{"compound": "CaPd2Zn2", "space_group": "I4/mmm", "method": "PET-MAD-S 1.6 (machine-learned potential)", "elastic constant C44 [GPa]": 24.20, "Poisson's ratio (Hill average)": 0.377, "longitudinal speed of sound in a polycrystal [km/s]": 3.986, "transverse speed of sound in a polycrystal [km/s]": 1.773, "elastic Debye temperature [K]": 224.2}
{"compound": "Cs2MgC2O6", "space_group": "R-3m", "method": "PET-OMAD-S+D3(BJ) (machine-learned potential)", "remark": "doubtful: it relaxed to a cell whose proportions differ from the given one's by over 8%", "bulk modulus [GPa]": 46}
{"compound": "Zr3Ti6CN2", "space_group": "C2/m", "system": "+0.8% biaxial strain in the (001) plane", "method": "DFT (r2SCAN)", "volume [Å³/atom]": 15.6}
{"compound": "MgCo4Te2Se3", "space_group": "P1", "method": "DFT (PBEsol)", "net moment [μB/atom]": 0.20}
{"compound": "Ti2Rh", "space_group": "I4/mmm", "method": "DFT (r2SCAN)", "lattice constant a [Å]": 3.050, "lattice constant c [Å]": 9.808, "density [g/cm³]": 7.232, "mean distance to the nearest neighbour [Å]": 2.676, "shortest distance from Ti to its first shell of neighbours [Å]": 2.676, "longest distance from Ti to its first shell of neighbours [Å]": 3.319, "experiment": "a = 3.078, c = 9.882 Å (MoSi2 type); Ti2Rh (phase not stated): density 6.76 g/cm³"}
{"compound": "ordered InAs0.8Sb0.2", "space_group": "R3m", "system": "+1.5% uniaxial strain along [11-20]", "method": "DFT (PBEsol)", "calculated band gap [eV]": 0.00}
{"compound": "K2PdF3Br", "space_group": "Amm2", "method": "SevenNet-0 (machine-learned potential)", "volume [Å³/atom]": 21.4}
{"compound": "KLiCdS2", "space_group": "P2/c", "method": "MACE-MPA-0 (machine-learned potential)", "shear modulus (Hill average) [GPa]": 7.32, "Young's modulus (Hill average) [GPa]": 18.60, "Poisson's ratio (Hill average)": 0.271, "longitudinal speed of sound in a polycrystal [km/s]": 2.948, "transverse speed of sound in a polycrystal [km/s]": 1.651, "elastic Debye temperature [K]": 181.2}
{"compound": "ordered HgPbTe1.5Se0.5", "space_group": "Fmm2", "method": "MGGAC", "remark": "doubtful", "mean electron mass [m_e]": 0.25}
{"compound": "Ti2WNi", "space_group": "P4/mmm", "method": "WC", "energy of formation [eV/atom]": -0.22}
{"compound": "NiCo3", "space_group": "Pm-3m", "system": "on the lattice of MoCo3", "method": "WC", "net moment [μB/atom]": 1.43}
{"compound": "SrCdNBr", "space_group": "R-3m", "method": "DFT (r2SCAN)", "remark": "without LO-TO splitting", "top optical phonon [cm-1]": 428}